Calculated properties

α-cristobalite SiO2(101) with 4.9 single silanols per nm², reaction O-H* + O-HfCl3* → (O)2HfCl2* + HCl (later ligand exchange; following O-H* + HfCl4 → O-HfCl3* + HCl; the grafted Hf is bonded to one O and one OH of the surface), 1.63 nm² cell | r²SCAN+rVV10 | Bader net atomic charge on the reacting O atom, transition state: -1.48 e | Bader net atomic charge on the reacting H atom, transition state: 0.49 e | Bader net atomic charge on the reacting Hf atom, transition state: 2.57 e | Bader net atomic charge on the reacting Cl atom, transition state: -0.55 e